First-principles data

According to DFT-HSE06, CdCl2-type NiI2 (R-3m) (on the r2SCAN structure) (remark: on the structure from r²SCAN) has a clamped-ion dielectric permittivity ε(∞) of 5.22.